Calculated properties

- In3TiAl2Sb6 [Pmm2]: PBEsol+SOC net magnetic moment 0.08 μB per atom
- YCoSi [P4/nmm]: optB88-vdW net magnetic moment 0.07 μB per atom